First-principles data

r2SCAN gives AuPdBa$_{2}$ (space group Pmn2$_{1}$) a density of 7.45 g/cm³, an energy above competing phases of 12 meV/atom, a cohesive energy of 3.58 eV/atom and a states at Fermi level of 0.62 per eV per atom.

r2SCAN gives BiSrO$_{2}$I (space group Cmmm) a density of 6.46 g/cm³, an energy above competing phases of 11 meV/atom and a cohesive energy of 4.21 eV/atom.

r2SCAN gives ScGeSbO$_{6}$ (space group P312) a density of 5.58 g/cm³, an energy above competing phases of 23 meV/atom and a cohesive energy of 5.34 eV/atom.

PBE gives RhLaS (space group P2$_{1}$3) a density of 7.22 g/cm³, an energy above competing phases of 188 meV/atom and a cohesive energy of 5.60 eV/atom.

r2SCAN predicts that Ti$_{5}$Sb$_{3}$ (space group I4/mcm) has a density of 6.72 g/cm³, a cohesive energy of 4.40 eV/atom and a states at Fermi level of 0.922 per eV per atom.

r2SCAN+rVV10 predicts that Bi$_{2}$Ca$_{2}$Ba$_{2}$O (space group I4/mmm) has a density of 6.04 g/cm³, an energy above competing phases of -37 meV/atom and a cohesive energy of 4.21 eV/atom.

r2SCAN+U gives NiZnLa$_{2}$O$_{6}$ (space group R$\bar{3}$) a density of 7.19 g/cm³ and an energy above competing phases of 2 meV/atom.

r2SCAN gives PtPd$_{2}$Sc$_{3}$Gd$_{3}$ (space group P$\bar{6}$2m) a density of 8.08 g/cm³, an energy above competing phases of 30 meV/atom, a cohesive energy of 4.95 eV/atom and a states at Fermi level of 0.81 per eV per atom.

r2SCAN+rVV10 gives PtO$_{2}$N$_{2}$Cl$_{6}$ (space group P2$_{1}$/c) a density of 3.56 g/cm³, an energy above competing phases of -16 meV/atom and a cohesive energy of 3.08 eV/atom.

Measurements on BN (zincblende, F-43m) find a density of 3.45 g/cm³ (298 K). r2SCAN+D4 predicts that BN (boron nitride) (space group P3$_{1}$12) has a density of 2.29 g/cm³ and an energy above competing phases of -1246 meV/atom.

r2SCAN predicts that CsLiWO$_{4}$ (lithium cesium tungstate) (space group P2$_{1}$/c) has a density of 4.81 g/cm³, an energy above competing phases of 12 meV/atom and a cohesive energy of 5.50 eV/atom.

In experiments on Mg3As2 (Mn2O3 type, Ia-3), the density is 3.148 g/cm³. r2SCAN predicts that Mg$_{3}$As$_{2}$ (trimagnesium diarsenide) (space group R32) has a density of 3.13 g/cm³.

r2SCAN+rVV10 gives half-Heusler InLiGe a density of 5.18 g/cm³, an energy above competing phases of -86 meV/atom and a cohesive energy of 3.09 eV/atom.

r2SCAN+rVV10 gives Ti3Pt2Bi2 (space group I4/mmm) a density of 11.22 g/cm³, an energy above competing phases of 139 meV/atom, a cohesive energy of 5.10 eV/atom and a states at Fermi level of 0.72 per eV per atom.

r2SCAN gives Re$_{2}$VSi$_{2}$ (space group I4/mmm) a density of 11.97 g/cm³, an energy above competing phases of -6 meV/atom, a cohesive energy of 6.27 eV/atom and a states at Fermi level of 0.37 per eV per atom.

r2SCAN predicts that Ni$_{16}$Dy$_{6}$Ge$_{7}$ (space group Fm$\bar{3}$m) has a density of 9.68 g/cm³, an energy above competing phases of 42 meV/atom and a states at Fermi level of 0.71 per eV per atom.